Calculated properties

Within DFT (PBEsol), Sc4TiO8 (C2/m) (+0.75% biaxial strain in the (010) plane) (remark: without LO-TO splitting) is found to have a highest optical phonon frequency at Γ of 695 cm-1.
Bi<sub>2</sub>VSbO<sub>8</sub> (I-4) (P = 5 GPa) was studied in DFT (r2SCAN), where its volume per atom equals 12.8 Å³ per atom.
Within rVV10, ZrMoS3Te (P3m1) is found to have a volume per atom of 22.0 Å³ per atom.
Within DFT (r2SCAN), La<sub>2</sub>Pt<sub>4</sub>ZnAg<sub>3</sub> (C222) (+2% isotropic strain within the (100) plane) is found to have a longest Zn–neighbour distance in the first coordination sphere of 2.876 Å and an ε<sub>zz</sub> (z normal to the (100) plane) of -1.976 %.
Within HSE12s, ZrMoSi (P-62m) is found to have a near-Fermi-level density of states (DOS, window half-width ≈ 0.2 eV) of 0.904 states/eV per atom.
Ta<sub>3</sub>W<sub>2</sub>Mo (P4/mmm) was studied in EAM (force field), where its lowest Γ-point phonon frequency excluding acoustic modes (imaginary reported as negative) equals 79.56 cm-1.
Within DFT (PBEsol), ordered Mg<sub>0.4</sub>Zn<sub>0.6</sub>S<sub>0.8</sub>Se<sub>0.2</sub> (I-4m2) is found to have a bulk modulus K of 67 GPa.
Within DFT (PBEsol), Zr<sub>2</sub>Pt<sub>2</sub>GaBi (I-42d) (remark: without LO-TO splitting) is found to have a highest optical phonon frequency at Γ of 228 cm-1.
Within DFT (PBEsol), Ba2AuSi (R3m) is found to have a volume per atom of 37.2 Å³ per atom.
Within PET-OMAD-S+D3(BJ) (machine-learned potential), HgZn4SeTe4 (R3m) is found to have an elastic tensor component C<sub>44</sub> of 16.97 GPa, an isotropic Poisson ratio (VRH) of 0.334, a v<sub>L</sub> (polycrystal) of 3.511 km s⁻¹, a S-wave velocity of the polycrystalline material of 1.753 km s⁻¹ and a θ<sub>D</sub> from elastic constants of 195.0 K.
Within PET-OMAD-S (machine-learned potential), Ga<sub>2</sub>SbBi (P-4m2) is found to have an elastic tensor component C<sub>44</sub> of 28.29 GPa, an isotropic Poisson ratio (VRH) of 0.292, a v<sub>L</sub> (polycrystal) of 3.297 km s⁻¹, a S-wave velocity of the polycrystalline material of 1.787 km s⁻¹ and a θ<sub>D</sub> from elastic constants of 191.0 K.
SrPbTi2SnO8 (Cm) was studied in LAK, where its hole effective mass (harmonic mean over directions) equals 1.031 mₑ.
ordered KSnTe<sub>0.5</sub>Se<sub>2.5</sub> (P1) was studied in mBJ (remark: doubtful), where its m<sub>e</sub>* equals 0.84 mₑ.
ordered In<sub>0.25</sub>Ga<sub>0.5</sub>Al<sub>0.25</sub>Sb (P3m1) was studied in GW (G0W0 from HSE06), where its calculated energy band gap equals 0.78 eV.
Within rev-vdW-DF2, SbNO (Cc) (+0.5% isotropic strain within the (001) plane) (remark: doubtful: it relaxed to a cell whose proportions differ from the given one's by over 8%) is found to have a lowest Γ-point phonon frequency excluding acoustic modes (imaginary reported as negative) of 154.5 cm-1.
ordered Cd<sub>0.5</sub>Hg<sub>0.25</sub>Zn<sub>0.25</sub>Te (Cm) was studied in DFT (r2SCAN), where its volume per atom equals 33.5 Å³ per atom.
Within DFT (PBEsol), HfZrCTe (P-6m2) is found to have a room-temperature resistivity of 14.4 μΩ·cm.
ordered Mg<sub>0.25</sub>Hg<sub>0.25</sub>Zn<sub>0.25</sub>Cd<sub>0.25</sub>Te (Cm) ((010) in-plane biaxial strain of -3%, no out-of-plane cell relaxation) was studied in SevenNet-l3i5 (machine-learned potential) (remark: without LO-TO splitting), where its highest optical phonon frequency at Γ equals 251 cm-1.
Zr5TiSn2 (I4/mmm) was studied in SevenNet-l3i5 (machine-learned potential), where its bulk modulus K equals 107 GPa.
Within hybrid DFT (HSE06), Sc<sub>2</sub>Ge (P6<sub>3</sub>/mmc) (remark: without LO-TO splitting) is found to have a highest optical phonon frequency at Γ of 278 cm-1.
Within AM05, AgZr<sub>4</sub>InC<sub>2</sub> (P-6m2) is found to have a near-Fermi-level density of states (DOS, window half-width ≈ 0.2 eV) of 0.603 states/eV per atom.
Within PET-MAD-S 1.6 (machine-learned potential), ordered Mg<sub>0.25</sub>Zn<sub>0.75</sub>Se<sub>0.25</sub>S<sub>0.5</sub>Te<sub>0.25</sub> (Amm2) is found to have a VRH shear modulus G of 26.24 GPa, a VRH Young's modulus of 68.50 GPa, a maximum phonon frequency at Γ (simulation cell) of 319.6 cm-1, a mixing enthalpy with respect to Amm2 MgZn<sub>3</sub>Se<sub>3</sub>Te and Amm2 MgZn<sub>3</sub>S<sub>3</sub>Te of 10.01 meV atom⁻¹, an isotropic Poisson ratio (VRH) of 0.305 and a v<sub>L</sub> (polycrystal) of 4.628 km s⁻¹.
PbAl<sub>2</sub>ZrO<sub>6</sub> (P-3m1) was studied in r2SCAN+rVV10, where its heat of formation equals -2.79 eV atom⁻¹.
Within hybrid DFT (HSE06), SrCd<sub>3</sub>O<sub>4</sub> (Pm-3m) (in the SrCa<sub>3</sub>O<sub>4</sub> lattice) is found to have a calculated energy band gap of 0.86 eV.